DFT results

| Compound | Symmetry | Case | Theory | Result |
|---|---|---|---|---|
| trigonal Ni1 S2 Zr1 | P3m1 | start: HSE06, carriers: electrons | G₀W₀@HSE06, with spin-orbit coupling where it matters, averaged at 300 K, over all directions | mean electron mass by G0W0 1.02 mₑ |
| LiNbO2F2 | P21 | - | r2SCANh | calculated band gap 4.55 eV |
| cubic Ga1 Ir1 Li1 Ta1 | F$\bar{4}$3m | - | MPB, on r2SCAN with the gap of HSE06 | least pitch of two waveguides at 1550 nm 773 nm |
| cubic Be1 Te1 | F$\bar{4}$3m | - | HSEsol | volume 21.9 Å³/atom |